Calculated properties

With r2SCAN+rVV10, we obtain for a Mg dopant on a Si site (Mg<sub>Si</sub>) in Fe<sub>5</sub>B<sub>2</sub>Si in I4/mcm (1 in 4) (remark: doubtful: it includes the strain energy of another functional's geometry) a substitution energy of 2.9 eV.